Simulation summary

amorphous form of Ga₂O₃, Ga atom (bonded to 5 O; 3.36 Å from the defect) at interstitial H (charge -1; as H on metal; nearest metals Ga at 1.5 Å, Ga at 2.7 Å, Ga at 2.9 Å, Ga at 3.1 Å and Ga at 3.4 Å) by r²SCAN (remark: not checked against measurements; a learned potential made the glass; usually not the lowest form at this charge; without the cell's charged background, about 0.2 eV higher per unit of positive charge; with the core hole its sign may differ) → Ga 1s binding energy shift without final-state effects, relative to the Ga average in the defect-free film -0.06 eV, defect-induced initial-state shift in the Ga 1s binding energy of the same atom 0.04 eV
amorphous form of InGaZnO₄, Ga atom (bonded to 4 O; 3.77 Å from the defect) at interstitial H (charge -1; as H on metal; nearest metals Zn at 1.6 Å, In at 2.0 Å, Zn at 2.5 Å, Zn at 2.5 Å and Ga at 3.0 Å) by r²SCAN (remark: not checked against measurements; a learned potential made the glass; usually not the lowest form at this charge; without the cell's charged background, about 0.2 eV higher per unit of positive charge; with the core hole its sign may differ) → Ga 1s binding energy shift without final-state effects, relative to the Ga average in the defect-free film -0.01 eV, defect-induced initial-state shift in the Ga 1s binding energy of the same atom -0.10 eV
amorphous indium gallium zinc oxide with an atomic ratio of In:Ga:Zn = 2:2:1, Ga atom (bonded to 5 O; 3.76 Å from the defect) at interstitial H (charge +1; as a hydroxyl; nearest metals Ga at 2.3 Å, Ga at 2.5 Å, Ga at 2.5 Å, In at 2.6 Å and Zn at 3.0 Å) by r²SCAN (remark: not checked against measurements; a learned potential made the glass; without the cell's charged background, about 0.2 eV higher per unit of positive charge; with the core hole its sign may differ) → Ga 1s binding energy shift without final-state effects, relative to the Ga average in the defect-free film 0.25 eV, defect-induced initial-state shift in the Ga 1s binding energy of the same atom 0.04 eV
amorphous In-Ga-Zn oxide (In:Ga:Zn = 1:3:2), Ga atom (bonded to 4 O; 2.39 Å from the defect) at interstitial H (charge +1; as a hydroxyl; nearest metals Ga at 2.4 Å, Zn at 2.5 Å, Zn at 2.8 Å, Zn at 2.9 Å and Zn at 2.9 Å) by r²SCAN (remark: not checked against measurements; a learned potential made the glass; without the cell's charged background, about 0.2 eV higher per unit of positive charge; with the core hole its sign may differ) → Ga 1s binding energy shift without final-state effects, relative to the Ga average in the defect-free film 0.37 eV, defect-induced initial-state shift in the Ga 1s binding energy of the same atom 0.23 eV